DFT results

HSE06 on r²SCAN geometries run on amorphous GaZnO_x (Ga/Zn = 1/1), Ga atom (bonded to 4 O; 2.66 Å from the defect) at an O vacancy (charge 0; the missing O was bonded to 3 Ga; nearest metals Ga at 1.5 Å, Ga at 1.7 Å, Ga at 2.7 Å, Zn at 3.1 Å and Zn at 3.2 Å) (remark: such values missed their lab check; a learned potential made the glass) finished: quadrupole coupling C_Q of ⁷¹Ga = 20.9 MHz
DD-RSH-CAM run on tetragonal hafnia, Mo_i defect (remark: a lower state may be missing; this method missed its lab check on levels) finished: zero phonon line (electron capture at charge +3) = 3.85 eV, relaxation energy (electron capture at charge +3) = 1.08 eV, mean phonon energy (electron capture at charge +3) = 63 meV, lower bound on the Huang Rhys factor (electron capture at charge +3) = 17.2, classical barrier to nonradiative capture (electron capture at charge +3) = 1.78 eV, emission peak if radiative (electron capture at charge +3) = 2.77 eV
optB88-vdW//rev-vdW-DF2 run on PF3 adsorbed on Ru(0001) precovered with 3.8 N per nm², 1.59 nm² cell (remark: the same calculation in rev-vdW-DF2 missed its lab check on clean surfaces; the clean surface's cell may differ in width) finished: change in adsorption energy from the clean surface (positive if weaker) = 0.17 eV
r2SCAN meta-GGA run on Σ27 (115)[1-10] symmetric tilt grain boundary in fluorite NiSi2 finished: radius of the largest interstitial hole, to the nearest nucleus = 2.44 Å
ωB97M-V//ωB97X-D3(BJ) run on the gas-phase dissociation HfClBr2 → HfClBr + Br (remark: not checked against measurements; spin-contaminated) finished: bond dissociation energy at 0 K = 4.27 eV
rev-vdW-DF2 run on conversion of Co(CH3C(O)CHC(CH2)O) to Co plus CH3C(O)CHC(CH2)O (all adsorbed) on a CoSi2(111) slab terminated by Si atoms (remark: this method missed its lab check; the saddle has no imaginary mode on a rigid slab; the surface itself rearranges; the barrier may be too low, as DFT didn't follow the whole path) finished: activation barrier from the adsorbed reactant = 0.54 eV
optB88-vdW//rev-vdW-DF2 run on N(CH3)3_ads → CH3N(CH2)CH3_ads + H_ads on aluminum-terminated RuAl(100) (remark: not checked against measurements) finished: reaction energy (each species adsorbed separately) = -0.16 eV
rev-vdW-DF2//r²SCAN+rVV10 run on amorphous MoO3 with 4.1 OH per nm² (a model of molybdenum's native oxide), reaction OH* + H2 → H* + H2O, 1.46 nm² cell (remark: not checked against measurements; one patch of a glass that a learned potential made) finished: reaction energy (from the separated reactants to the adsorbed products) = 1.07 eV
DD-PBE0 run on chlorine incorporated in place of oxygen in an amorphous In-Ga-O network (In-to-Ga ratio of 3 to 1), O position with first-shell Ga at 1.89, 1.98 Å and In at 2.15, 2.45 Å in the undefected host, EF at the CB minimum, (1/2)Cl2 and (1/2)O2 as energy references (remark: a learned potential made the glass; not checked against measurements; one site in one model; the ion has left its site, so it's more like an interstitial near a neutral vacancy; includes a lasting rearrangement of the glass) finished: formation energy (charge -1) = 4.98 eV
DFT-LDA run on rutile TiO2 supercell (8 formula units) with 2 Ta substituting for Ti and 2 N for O, lowest-energy configuration found, relaxed to zero stress, space group P1, ideal rutile axes with a ≤ b, single domain at 0 K and constant strain (remark: the same calculation in r2SCAN+rVV10 missed its lab check; undoped rutile TiO2 comes out much too soft) finished: permittivity between fields of ±1 MV/cm (along b) = 132, polarization induced by 1 MV/cm (along b, in the stiffer sense) = 10.86 μC/cm², energy density stored at 1 MV/cm (along b, in the stiffer sense) = 5.16 J/cm³, polarization induced by 1 MV/cm (along b, in the softer sense) = 12.28 μC/cm², energy density stored at 1 MV/cm (along b, in the softer sense) = 6.03 J/cm³
r²SCAN on r²SCAN+rVV10 geometries run on am-Al2O3 with a surface OH concentration of 7.2 per nm², reacted SiHCl3 (split into Cl2H2OSi (with OH from the slab, with no bond to the surface) and Cl (on Al)), θ = 0.90 nm⁻² (remark: one small patch, and a learned potential made the glass; the surface is metastable, as it has a lower form; other products may be lower) finished: shift of the vacuum level by the adsorbate (relative to the adsorbate-free surface) = 0.45 eV
PW6B95-D3(BJ)//ωB97X-D3(BJ) run on the gas-phase ligand exchange Nb(CH3O)5 + AlH3 → NbH(CH3O)4 + AlH2(CH3O) (remark: not checked against measurements) finished: reaction enthalpy at 298 K = -20.3 kJ/mol
r²SCAN+rVV10//rev-vdW-DF2 run on SiH4* decomposition to SiH3* + H* over Ni/Si-terminated NiSi(111) with 2.6 atoms/nm² of predeposited silicon, supercell area of 1.16 nm² (remark: the same calculation in rev-vdW-DF2 missed its lab check on clean surfaces' barriers) finished: activation barrier from the adsorbed reactant = 0.27 eV, reverse activation barrier from the separately adsorbed products = 1.18 eV, energy of the transition state relative to the gas-phase reactant = 0.05 eV
RPBE//rev-vdW-DF2 run on reaction 3 Mo((CH3)3CN)2(N(CH3)2)2(g) + SiH3CH3(g) → Mo3Si(s) + 6 CH3C(CH2)CH3(g) + 6 CH3NCH2(g) + HCN(g) + 17/2 H2(g) + 5/2 N2(g) (remark: this method missed its lab check, putting depositions too far uphill) finished: electronic reaction energy = 8.67 eV, reaction free energy with each gas at 1 bar (200 °C) = -7.65 eV, reaction free energy with each gas at 1 bar (300 °C) = -10.53 eV, reaction free energy with each gas at 1 bar (400 °C) = -13.41 eV
HSE06 on r²SCAN+rVV10 geometries run on oxygen-deficient antipolar Pbca HfO2 with cation fractions of 6.25% Al and 3.12% Ti compensated by vacancies at 1.56% of the oxygen positions, stress-free, Hf29Al2TiO63 SQS supercell, one configuration (remark: not checked against measurements) finished: computed band gap (counting any defect levels) = 4.68 eV
r²SCAN+rVV10 run on silicon oxycarbide (amorphous, 9 at% C, 0 at% H, model formula Si42C10O64), one CO molecule, energetically preferred site in one glass model, centered 3.23 Å from the nearest atom of the unperturbed network, closest approach C–O at 3.12 Å, guest at rest (remark: the glass is a bond-switching model; for the intact gas, which may also react with the glass) finished: harmonic wavenumber of the guest with the glass held still (highest mode) = 2190 cm-1, harmonic wavenumber of the guest with the glass held still (2nd highest mode) = 120 cm-1, harmonic wavenumber of the guest with the glass held still (3rd highest mode) = 90 cm-1, harmonic wavenumber of the guest with the glass held still (4th highest mode) = 70 cm-1, harmonic wavenumber of the guest with the glass held still (5th highest mode) = 60 cm-1